| Formula | Case | Theory | Remark | Result |
|---|---|---|---|---|
| adlayer of NH on the Si-terminated (10-12) surface of TaSi<sub>2</sub> | surface cell area 1.53 nm² | optB88-vdW//rev-vdW-DF2 | not checked against measurements; the surface itself rearranges | mean formation energy per adsorbate at 17.7 per nm², against NH<sub>3</sub>(g) and H<sub>2</sub>(g) -0.35 eV |
| an adlayer of atomic Ni on Al/Ni-terminated NiAl(110) | 0.94 nm² cell | r2SCAN+rVV10//rev-vdW-DF2 | not checked against measurements | E<sub>form</sub> per adsorbate (mean, 1.1 nm⁻², μ_Ni = bulk Ni) 1.18 eV |
| an adlayer of atomic Cl on Hf/N-terminated HfN(100) | 1.03 nm² cell | rev-vdW-DF2 | not checked against measurements; the program warned about an electronic state | integral formation energy per adsorbate at 8.8 nm⁻², referred to gaseous Cl<sub>2</sub> -2.92 eV; integral formation energy per adsorbate at 9.7 nm⁻², referred to gaseous Cl<sub>2</sub> -2.75 eV; integral formation energy per adsorbate at 10.7 nm⁻², referred to gaseous Cl<sub>2</sub> -2.50 eV |
| an adlayer of Al(CH3) on Al-terminated γ-TiAl(110) | 1.37 nm² cell | r2SCAN+rVV10//rev-vdW-DF2 | not checked against measurements; at best metastable in rev-vdW-DF2; the slab's lower magnetic state isn't used | average formation energy per adsorbed species at 10.2 per square nanometre, referred to solid aluminum and the gases CH<sub>4</sub> and H<sub>2</sub> 0.31 eV; average formation energy per adsorbed species at 11.0 per square nanometre, referred to solid aluminum and the gases CH<sub>4</sub> and H<sub>2</sub> 0.47 eV |
| acac-covered Al<sub>3</sub>Sc(111) with Al/Sc termination | 1.16 nm² cell, acac: acetylacetonate | rev-vdW-DF2 | not checked against measurements; the surface itself rearranges | mean energy of formation per adspecies at a surface density of 3.4 nm⁻², relative to CH<sub>4</sub>(g), H<sub>2</sub>O(g) and H<sub>2</sub>(g) 3.32 eV |
| CN adsorbed on Co/Si-terminated CoSi(100) | surface cell area 1.17 nm² | rev-vdW-DF2 | not checked against measurements | mean energy of formation per adspecies at a surface density of 0.9 nm⁻², relative to CH<sub>4</sub>(g), NH<sub>3</sub>(g) and H<sub>2</sub>(g) 2.28 eV; mean energy of formation per adspecies at a surface density of 5.1 nm⁻², relative to CH<sub>4</sub>(g), NH<sub>3</sub>(g) and H<sub>2</sub>(g) 2.41 eV; mean energy of formation per adspecies at a surface density of 6.8 nm⁻², relative to CH<sub>4</sub>(g), NH<sub>3</sub>(g) and H<sub>2</sub>(g) 2.45 eV |
| (CH<sub>3</sub>)<sub>3</sub>CN/Mo(111) | surface cell area 1.2 nm² | rev-vdW-DF2 | not checked against measurements; the surface itself rearranges; a forced packing, past saturation | mean energy of formation per adspecies at a surface density of 5.8 nm⁻², relative to CH<sub>4</sub>(g), NH<sub>3</sub>(g) and H<sub>2</sub>(g) 3.47 eV |
| adlayer of Cp on Si-terminated MnP-type RhSi(011) (axes b < a < c) | surface cell area 1.58 nm² | optB88-vdW//rev-vdW-DF2 | not checked against measurements | mean formation energy per adsorbate at 0.6 per nm², against CH<sub>4</sub>(g) and H<sub>2</sub>(g) 4.95 eV; mean formation energy per adsorbate at 1.3 per nm², against CH<sub>4</sub>(g) and H<sub>2</sub>(g) 5.07 eV; mean formation energy per adsorbate at 1.9 per nm², against CH<sub>4</sub>(g) and H<sub>2</sub>(g) 5.10 eV; mean formation energy per adsorbate at 2.5 per nm², against CH<sub>4</sub>(g) and H<sub>2</sub>(g) 5.06 eV; mean formation energy per adsorbate at 3.2 per nm², against CH<sub>4</sub>(g) and H<sub>2</sub>(g) 5.11 eV; mean formation energy per adsorbate at 3.8 per nm², against CH<sub>4</sub>(g) and H<sub>2</sub>(g) 5.19 eV |